Calculated properties

Ga5Al3P5As3 [P1], Si substituting for Al (next to 1 As, 1 Ga and 2 P), 1 in 6 / r2SCAN meta-GGA / substitutional energy: 1.38 eV
CdB2GeO6 [R-3], Be_B center, substituted fraction x = 1/8 / PET-OMat-S (machine-learned potential) / substitutional energy: 1.91 eV
wurtzite cadmium monosulfide, Re_Cd center, substituted fraction x = 1/18 / r2SCAN+D3(BJ) (remark: doubtful) / substitutional energy: 4.42 eV
beta-plumbic oxide, Br_O center, substituted fraction x = 1/16 / SevenNet-0 (machine-learned potential) / substitutional energy: 1.44 eV
FeSi2 (iron disilicide) [Cmce], Hf_Fe center (site 2 of 2), substituted fraction x = 1/16 / DFT-LDA (remark: doubtful: it includes the strain energy of another functional's geometry) / substitutional energy: 3.57 eV
TlHSnF6 [P1], Nb_Sn center, substituted fraction x = 1/4 / DFT (PBEsol) / substitutional energy: -2.35 eV
BaCu6As2 [P4/mmm], P_As center, substituted fraction x = 1/8 / r2SCAN+SOC / substitutional energy: -0.17 eV
LaMnAl3 [R-3m], Co_Mn center, substituted fraction x = 1/7 / r2SCAN+rVV10 / substitutional energy: -0.69 eV
Co2NiGa3 [P4/mmm], Ir substituting for Co, 1 in 8 / r2SCAN meta-GGA / substitutional energy: -0.39 eV
Zn2STe [Cm], Sb_Te center (site 2 of 3), substituted fraction x = 1/9 / MACE-MPA-0+D3(BJ) (machine-learned potential) / substitutional energy: 1.31 eV
Sr5Se4Te [I4/m], Sb substituting for Se, 1 in 16 / r2SCAN+D4 / substitutional energy: 3.52 eV
Cs4SSe [R-3m], N_S center, substituted fraction x = 1/4 / r2SCAN+rVV10 / substitutional energy: 5.54 eV
Rb2MgCdF6 [P4/mmm], Br_F center (next to 2 Cd), substituted fraction x = 1/18 / HSE06 hybrid DFT / substitutional energy: 3.25 eV
TiSn2O6 [P42/mnm], N substituting for O (site 2 of 2), 1 in 24 / r2SCAN+D3(BJ)-ATM / substitutional energy: 4.72 eV
Sn3Ge8Si3 [Cm], Ga substituting for Ge (site 5 of 8), 1 in 16 / r2SCAN meta-GGA / substitutional energy: -0.08 eV
Au2Ag3 [I4/mmm], Pt_Ag center (next to 4 Ag and 8 Au), substituted fraction x = 1/15 / PET-OMat-S (machine-learned potential) / substitutional energy: 0.18 eV
TaCoNiSi3 [R3m], As substituting for Si (next to 3 Co and 1 Ni), 1 in 12 / r2SCAN+SOC / substitutional energy: 0.86 eV
Mn3Rh2Se8 [C2/m], Mo_Mn center (site 1 of 2), substituted fraction x = 1/6 / DFT (PBEsol) (remark: not the ground state; doubtful) / substitutional energy: 0.98 eV
La5Cu2Bi [I4/mcm], Sb substituting for Bi, 1 in 4 / r2SCAN+rVV10 / substitutional energy: -0.48 eV
KNaLaNbO5 [P4/nmm], Mo_Nb center, substituted fraction x = 1/4 / HSE06 hybrid DFT / substitutional energy: 3.14 eV
Zr5Ge3O [P-31m], Hf substituting for Zr (8-fold site), 1 in 30 / r2SCAN meta-GGA / substitutional energy: 0.19 eV
Ca3Mg2Ga [C2/m], Li_Ga center, substituted fraction x = 1/6 / PET-OMAD-S (machine-learned potential) / substitutional energy: 0.94 eV
YScAl2N4 [R3m], Sr_Y center, substituted fraction x = 1/4 / MACE-MPA-0 (machine-learned potential) / substitutional energy: 3.03 eV
Mg9InGa2 [P4/mmm], Ge_Ga center, substituted fraction x = 1/8 / r2SCAN meta-GGA / substitutional energy: 0.03 eV
betaII-lithium iron orthosilicate, Cu_Fe center, substituted fraction x = 1/4 / r2SCAN+rVV10 / substitutional energy: 0.87 eV
ScInTe3 [Cc], Y substituting for Sc, 1 in 6 / DFT (PBEsol) (remark: doubtful: it includes the strain energy of another functional's geometry) / substitutional energy: -0.37 eV
BiInSb6Te12 [P1], Sn_Sb center (site 4 of 6), substituted fraction x = 1/12 / r2SCAN+rVV10+SOC (remark: doubtful: it includes the strain energy of another functional's geometry) / substitutional energy: -0.21 eV
Ca3Ag2Al9 [C2/m], Ge_Al center (8-fold site), substituted fraction x = 1/18 / DFT (PBEsol) / substitutional energy: 0.10 eV
Sc2Co3Si [P63/mmc], In_Si center, substituted fraction x = 1/6 / rev-vdW-DF2 (remark: doubtful: it includes the strain energy of another functional's geometry) / substitutional energy: 2.33 eV
alpha-cristobalite GeO2 [P41212], Sn substituting for Ge, 1 in 8 / r2SCAN+rVV10 / substitutional energy: 0.98 eV
MgCd4HgTe6 [Cm], P_Te center (site 1 of 6), substituted fraction x = 1/18 / HSE06 hybrid DFT (remark: doubtful: it includes the strain energy of another functional's geometry) / substitutional energy: 2.01 eV
full-Heusler HfNi2Sn, Nb_Hf center, substituted fraction x = 1/8 / HSE06 hybrid DFT (remark: doubtful: it includes the strain energy of another functional's geometry) / substitutional energy: 1.04 eV